* triclinic Bi2 Mo1 O14 V2 W1 (space group P-1): r2SCAN+rVV10 density ρ 6.67 g cm⁻³, decomposition energy ΔEd (compound minus competing phases) 67 meV/atom, E_coh per atom 5.58 eV atom⁻¹
* RuTaO4 (space group Cmmm): r2SCAN density ρ 8.47 g cm⁻³, E_coh per atom 6.38 eV atom⁻¹, density of states at the Fermi level 0.282 per eV per atom
* rocksaline MgMoN2: r2SCAN density ρ 6.39 g cm⁻³, decomposition energy ΔEd (compound minus competing phases) -222 meV/atom, E_coh per atom 5.30 eV atom⁻¹
* triclinic F30 H11 Li1 N6 Sc12 (space group P1): r2SCAN density ρ 2.79 g cm⁻³, decomposition energy ΔEd (compound minus competing phases) 27 meV/atom, E_coh per atom 5.26 eV atom⁻¹